Simulation summary

Cu6Zn5Ge (P2/m), neutral N interstitial, 24-atom cell, from the pure elements by HSE06 (remark: doubtful: it includes the strain energy of another functional's geometry) => ΔEf 2.67 eV
Au6AgIn2 (P42/mnm, No. 136), (100)-oriented surface, 17.8-Å-thick slab by HSE06 => calculated VBM–CBM gap 0.00 eV
Ir3InAl2 (P4/mmm, No. 123), (110)-oriented surface, 8.4-Å-thick slab by r²SCAN+rVV10 => vacuum work function 5.03 eV
Hf5TaC4N2 (P-3m1, No. 164), Na on the Hf site (Na_Hf) (site 3 of 3), substituted fraction x = 1/15 by r²SCAN => cell length a 3.234 Å, unit-cell edge length c 15.89 Å, avg. dopant–NN distance (6 neighbors) 2.387 Å, relative change in volume per atom 0.212 %